Calculated properties

Crystal; Space group; System; Method; Remark; Result
amorphous In-Zn-O with In:Zn = 1:2; -; "O atom (bonded to 2 In and 2 Zn; 3.26 Å from the defect) at interstitial H (charge -1; as a hydroxyl; nearest metals Zn at 2.5 Å, Zn at 2.7 Å, In at 2.8 Å, Zn at 2.8 Å and In at 3.1 Å)"; DFT (r2SCAN); "such values missed their lab check; a learned potential made the glass; it may ionize in a larger cell; metals trap two of the electrons, and in HSE06 such forms are almost never as stable as charge +1; includes a lasting rearrangement of the glass"; "C_Q(¹⁷O) -1.98 MHz; EFG asymmetry parameter η 0.43"
sapphire (alumina); -; (V_Al–Hf_Al) defect complex, charge +2, spin 2, about C1 symmetry, nucleus: O with 4 Al at 1.89 to 2.04 Å, 5.11 Å from the atom with the most spin; hybrid DFT (HSE06); the ground state is unsure; p-orbital spin population in the atom's PAW sphere 0.201 electrons
near-interface C dangling bond (Si3 backbonds) + NH2, SiO2 on polar 4H-SiC; -; d = 1.0 Å into 4H-SiC, interface 2: SiO2/C-face 4H-SiC(000-1); HISS; "one site in one model; the site was built around H, so may be tight; a lower structure may be missing; its depth differs with its charge; not checked against measurements"; "dissociation energy into the defect plus a free NH2 radical (positive if bound), charge +1 conserved 3.33 eV; dissociation energy into the defect plus a free NH2 radical (positive if bound), charge 0 conserved 2.41 eV; binding energy (positive if bound) relative to a free NH2 radical (Fermi level at the VBM of 4H-SiC) 3.17 eV; binding energy (positive if bound) relative to a free NH2 radical (Fermi level at mid-gap of 4H-SiC) 2.41 eV; binding energy (positive if bound) relative to a free NH2 radical (Fermi level at the CBM of 4H-SiC) 0.93 eV"
cubic ceria; -; Ni_i center; hybrid DFT (HSE06); "a lower state may be missing; this method missed its lab check on levels"; luminescence band width at 300 K for capture of a hole by the defect with charge +1 0.67 eV
chd* → cyclo[CH2CHCHCHCHCH]* + H* over molybdenum (110) precovered with 10.7 fluorine atoms per nm²; -; 1.12 nm² cell, chd: 1,3-cyclohexadiene; harmonic transition-state theory on RPBE//rev-vdW-DF2; "the layer rearranges into a higher form than its reference, and a lower one may exist; the layer has a lower arrangement that the search missed; may be too fast, as any rise to the separated fragments isn't counted"; "log₁₀ of the forward rate constant k_f (s⁻¹) at 200 °C 10.9; log₁₀ of the forward rate constant k_f (s⁻¹) at 300 °C 11.3; log₁₀ of the forward rate constant k_f (s⁻¹) at 400 °C 11.6"
single Ag atom adsorbed at the B step edge (triangular microfacet) of Ru(0001); -; -; r2SCAN+rVV10; "this method missed its lab check on barriers; the slab's magnetism may be an artefact"; "upper-terrace surface diffusion activation energy, hop mechanism 0.077 eV; E_a for hopping along the step foot 0.392 eV; E_hop for descent over the step (from the upper edge) 0.565 eV; Ehrlich–Schwoebel barrier for hopping (step-descent saddle energy minus terrace saddle energy) 0.561 eV"
SiH2I adsorbed on the Si-terminated NbSi2(10-12) surface pre-covered by 6.5 Br nm⁻²; -; slab area 1.53 × 10⁻¹⁴ cm² per cell; rev-vdW-DF2; "this method missed its lab check on clean surfaces; the surface itself rearranges; the layer rearranges into a higher form than its reference, and a lower one may exist"; E_form (ref. SiH4(g), HI(g), H2(g)) -0.60 eV
amorphous In-Ga-O with In:Ga = 2:1; -; "In atom (bonded to 5 O; 2.49 Å from the defect) at interstitial H (charge +1; as a hydroxyl; nearest metals In at 2.5 Å, In at 2.5 Å, In at 2.8 Å, In at 3.0 Å and In at 3.1 Å)"; HSE06 on r2SCAN geometries; "such values missed their lab check, which had only other elements; a learned potential made the glass; the sign means little, as η is near 1"; ¹¹⁵In nuclear quadrupole coupling constant (C_Q) 113 MHz
amorphous In-Zn-O with In:Zn = 1:3; -; "Zn atom (neighbours O at 1.95, 1.99, 2.03 and 2.05 Å; nearest metal Zn at 2.94 Å; 2.12 Å from the defect) at an O vacancy (charge +2; the missing O was bonded to 1 In and 4 Zn; nearest metals Zn at 2.0 Å, Zn at 2.1 Å, Zn at 2.3 Å, In at 2.4 Å and Zn at 3.0 Å)"; HSE06 on r2SCAN geometries; "such values missed their lab check; a learned potential made the glass; includes a lasting rearrangement of the glass"; "⁶⁷Zn C_Q 23.4 MHz; EFG asymmetry parameter η 0.53"
amorphous Ga-Zn oxide (Ga:Zn = 2:1); -; "O atom (neighbours Ga at 1.83 Å (which has 4 O), Ga at 1.85 Å (5 O), Ga at 1.98 Å (4 O); 2.53 Å from the defect) at interstitial H (charge -1; as H on metal; nearest metals Ga at 1.6 Å, Ga at 2.5 Å, Zn at 2.6 Å, Ga at 2.9 Å and Ga at 3.1 Å)"; HSE06 ΔSCF on r2SCAN geometries; "not checked against measurements; a learned potential made the glass; usually not the lowest form at this charge; without the cell's charged background, about 0.2 eV higher per unit of positive charge"; ΔBE(O 1s) relative to the O mean in the defect-free film -0.17 eV
hybrid organosilica glass (SiCOH) with CH2 substituted for one in four bridging oxygens (simulation cell Si32C16O48H32); -; reaction Si-O + H2S → Si-SH + H-O of one molecule with one Si-O bond, single typical site: bond length 1.62 Å, Si under attack with 4 O neighbors, departing O with 2 Si neighbors and a bond angle of 136°; PBE0-D3(BJ) on r2SCAN+rVV10 geometries; "the glass is a bond-switching model; leaves out any barrier to the bond's final parting"; calculated E_LUMO − E_HOMO at Γ for the TS cell 5.84 eV
Si-terminated PtSi(011) slab with Zr substituted at one Si site 1.9 Å below the surface; -; indexed with b < a < c; BEEF-vdW on rescaled rev-vdW-DF2 geometries; the same calculation in rev-vdW-DF2 missed its lab check on pure metals; "substitution energy of Zr for Si relative to bulk Zr and bulk Si 0.31 eV; segregation energy E_seg with respect to the same type of site at a depth of 5.1 Å (negative if this site is favoured) -0.02 eV"
B1 magnesium oxide; -; H_i center, spin magnetic moments of 1 and 0 μB in charge states 0 and -1, respectively; HISS; one charge is never the lowest (negative U); "configuration coordinate displacement ΔQ for the 0/-1 transition 1.88 amu^½ Å; largest atomic displacement between the 0 and -1 charge states 0.17 Å"
Cu-for-Al substitution at the NiAl(110)‖bcc-Ta(110) coincidence interface; -; solute coverage 1 atom per 0.70 nm², 2:3 coincidence cell, 0° rotation, Ta strained 0.1% and 0.1%; DFT (r2SCAN); "this method missed its lab check; an idealized interface, with no sites tried inside the Ta; the conductor would break within itself first"; "change in Griffith work of interfacial separation per solute atom (Rice-Wang, negative if embrittling), solute on the tantalum fracture surface 1.53 eV; change in ideal work of separation per area, solute remaining on the Ta surface 0.35 J m⁻²"
amorphous In-Zn oxide (In:Zn = 1:5); -; "O atom (bonded to 2 In and 2 Zn; 3.79 Å from the defect) at an O vacancy holding one H (charge +1; as H on metal; the missing O was bonded to 1 In and 3 Zn; nearest metals Zn at 2.0 Å, Zn at 2.2 Å, In at 2.6 Å, Zn at 2.7 Å and Zn at 3.2 Å)"; DFT (r2SCAN); "such values missed their lab check; a learned potential made the glass"; "C_Q(¹⁷O) -1.79 MHz; EFG asymmetry parameter η 0.83"
TaAs (tantalum arsenide); No. 109; self-supporting film (orientation (001), thickness 1.17 nm), 8 atomic layers thick, inequivalent surfaces, Ta-terminated top covered by an ordered oxygen overlayer at 8.4 atoms nm⁻², T = 300 K, current ∥ the more conductive in-plane ⟨100⟩ axis; DFT (r2SCAN); not checked against measurements; "ballistic-limit G/W 4.52 G₀/nm; ballistic conductance per unit cross-sectional area 0.299 ×10¹⁵ S/m²; ballistic conductance per area normalized to the bulk value 7.31; conductivity ratio σ/σ_bulk assuming equal, constant relaxation times 7.30"
interstitial O near the interface of Al2O3 on Al0.25Ga0.75N(0001); -; 0.9 Å into the amorphous Al2O3 from interface 1, the Ga face, (0001), of Al0.25Ga0.75N against Al2O3, bonded to 3 Al at charge +1, bonded to 3 Al at charge -2; hybrid DFT (HSE06); "one site in one model; the glass itself may hold the carrier; the defect moves or rebonds away from this site; its depth differs with its charge; this method missed its lab check"; "(+1/0) charge transition level above the VBM of Al0.25Ga0.75N 0.73 eV; E_CBM(Al0.25Ga0.75N) − ε(+1/0) 2.99 eV; thermodynamic charge-state transition energy (+1/0) measured from the valence band top of amorphous Al2O3 1.03 eV; E_c − E(+1/0), amorphous Al2O3 4.41 eV"
2H-aluminum nitride; -; (Si_Al–Si_Al) defect complex, charge 0, atom: Si with 3 N at 1.79 to 1.80 Å and 2 Al at 2.40 to 2.41 Å, part of the defect; r2SCAN ΔSCF; "such values missed their lab check; the frozen core may make Si's shifts 10 to 20% too large"; "Si 2p binding energy minus that of silicon substituting for aluminum in charge state +1 -2.47 eV; initial-state component of the Si 2p XPS chemical shift, referenced to silicon substituting for aluminum in the +1 charge state -2.13 eV; final-state screening term in ΔE_B(Si 2p) relative to Si_Al(q = +1) -0.34 eV"
amorphous In-Zn-O with In:Zn = 5:1; -; In atom (bonded to 5 O at 2.09 to 2.20 Å), pristine, quenched model 3; HSE06 on r2SCAN geometries; "such values missed their lab check, which had only other elements; a learned potential made the glass"; ¹¹⁵In nuclear quadrupole coupling constant (C_Q) 207 MHz
first transition state in the aqueous acid hydrolysis of the Si-O bond of Si(OSiH3)F2-OSiH3 (a cluster model of SiO2) with H3O⁺; -; "2 further explicit waters, etchant at 1 mol/L, associative path; at this point: Si-O forms"; B3LYP-D4/C-PCM; -; "length of the Si–O bond to the leaving group 1.640 Å; absolute value of the imaginary frequency 150 cm^-1; forming Si–O bond distance 2.314 Å; angle of the bond being formed to the leaving-group bond 83 °"
rutile tin dioxide; -; Os_Sn center, global-minimum configuration found for each charge state; DD-r2SCAN; "the supercell may bias an open shell's anisotropy; not checked against measurements"; "formation energy shift per percent of tensile biaxial (001) strain, q = +1, at E_F = E_V 79 meV/%; ∂E_form/∂ε for [100] uniaxial loading with free lateral relaxation, tensile strain positive, charge +1, Fermi energy at the VBM 16 meV/%"
bare W(110) slab; -; "C atom (bonded to 2 H, N and C; one of 3 alike) of intact adsorbed Hf(NEtMe)4, surface concentration Γ = 0.67 nm⁻²"; RPBE ΔSCF on r2SCAN+rVV10 geometries; not checked against measurements; core-level C 1s binding-energy shift (relative to C bonded to 2 H, N and C in gaseous Hf(NEtMe)4, after adding the adsorbate-free surface's work function) -0.47 eV
beta-gallium oxide; -; Au_Ga center, Ga sublattice position coordinated by 6 O atoms, mean separation 2.00 Å, total spin magnetization 1 μB (charge state +1), 0 μB (charge state 0); hybrid DFT (HSE06); "the host also self-traps holes; such energies were too low in their lab check"; "E_em for hole capture at q = 0 (vertical, if radiative) 0.89 eV; vertical hole photoionization energy of the defect in charge state +1 3.21 eV"
gaseous CF2ICF2I; -; name: tetrafluoro-1,2-diiodoethane; binary-encounter-Bethe (BEB) theory on G0W0 levels//ωB97X-D3(BJ); not checked against measurements; "electron-impact ionization rate constant (Maxwellian EEDF, T_e = 2 eV) 4.8e-16 m³/s; electron-impact ionization rate constant (Maxwellian EEDF, T_e = 3 eV) 3.8e-15 m³/s; electron-impact ionization rate constant (Maxwellian EEDF, T_e = 5 eV) 2.4e-14 m³/s; electron-impact ionization rate constant (Maxwellian EEDF, T_e = 10 eV) 1.2e-13 m³/s"